1. TiCl4 on the 2×1 reconstructed Ge(100) surface terminated by one Cl per dimer atom, coverage 0.78 per nm², intact: RPA+rSE@PBEsol//r2SCAN+rVV10 (remark: not checked against measurements) E_ads (negative for stable adsorption) -0.33 eV
2. Ru(EtCp)2 adsorbed on a free sheet of graphene, coverage 0.77 per nm², intact: r2SCAN+rVV10 (remark: not checked against measurements) E_ads (negative for stable adsorption) -0.66 eV
3. GaMe3 adsorbed on Si0.5Ge0.5(100)-(2×1), with one Cl on each dimer atom, coverage 0.82 per nm², intact: ωB97M-V//r2SCAN+rVV10 (remark: not checked against measurements; one random arrangement of the alloy; at best metastable, as a reacted form is lower in r2SCAN+rVV10) E_ads (negative for stable adsorption) -0.41 eV
4. SiH2Cl2 on hydroxylated w-ZnO(0001) with 5.6 bridge-bonded OH per nm², coverage 0.92 per nm², intact: HSE06-D3//r2SCAN+rVV10 (remark: not checked against measurements; the slab has an unscreened polarization field; at best metastable, as a reacted form is lower in r2SCAN+rVV10; a bond of the surface opens) E_ads (negative for stable adsorption) -1.90 eV